Crystal; Space group; Case; Functional; Remark; Result
C1 Ge1 Si2; P3m1, #156; +1% biaxial strain in the (0001) plane; LDA; -; density of states within about 0.2 eV of the Fermi level 0.149 states/eV per atom
Ga2TeS; P4/mmm; -; LDA+SOC; doubtful; "density of states within about 0.2 eV of the Fermi level 0.400 states/eV per atom; mean Fermi velocity 6.510 10⁵ m/s"